DFT results

crystal & system & theory & remark & result \\
\hline
organosilicate glass (SiCOH) with CH2 as a quarter of its bridges (modelled as Si32C16O48H32) & reaction Si-C + H2O → Si-OH + H-C of one molecule with one Si-C bond, at one 1.87 Å bond picked as typical, with the attacked Si bonded to 2 O and 2 C, and the leaving C to 2 H and 2 Si at angles of 108°, 108° and 120° to the bond, with the molecule beside it, before it reacts & r2SCAN+rVV10 & the glass is a bond-switching model & Bader charge on the attacked Si atom 3.03 e; partial charge (Bader) on the leaving C -1.42 e; atoms-in-molecules (AIM) net charge of the molecule's oxygen -1.26 e; transferred-H Bader charge 0.60 e \\
amorphous SiO2 with 4.1 OH per nm² & band of the torsion of OH bonded to Si (one mode per cell) at the reacting site before the step O-H* + SiMe2(NMe2)2 → O-SiMe(NMe2)2* + CH4, 1.5 nm² cell & rev-vdW-DF2 & not checked against measurements; one small patch, and a learned potential made the glass; less sure, as it couples to atoms that were held & out-of-plane IR intensity per cell 18 km/mol \\
Si(001)-(2×1) with all other surface sites capped by H & reaction Si2H6(g) → SiH3* + SiH3* (dissociative adsorption) at the two atoms of one dimer (bare Ge and bare Ge), A = 2.36 nm² per surface cell & r2SCAN+rVV10 & - & ZPE contribution to the surface reaction barrier E_a, referenced to the adsorbed reactant -0.06 eV; zero-point correction to E_TS, with the separated reactants as the zero of energy -0.04 eV; zero-point energy correction to the adsorption energy before reaction 0.03 eV; ZPE contribution to the overall reaction energy, from the separated reactants to the product 0.04 eV \\
aqueous Si(OSiH3)(OH)2-CH3 & before any attack on the bond shown by the dash & B3LYP-D4/C-PCM & - & Si–C distance to the leaving group 1.839 Å \\